At the AM05 level, a neutral Fe vacancy in LiSr4Fe3O12 (Im-3m) (40-atom cell) shows a density of states within about 0.4 eV of the Fermi energy of 0.586 states/eV per atom, a spin polarisation in the vicinity of the Fermi level of 10.91 %, a net μ_spin per cell of 15.11 Bohr magnetons and a max. atomic spin moment m_s of 2.396 Bohr magnetons.
According to HISS, the (001) surface of KAuS3 (C2/c) (13.8 Å film) (remark: doubtful: it includes the strain energy of another functional's geometry) has a surface energy of 0.07 J m⁻².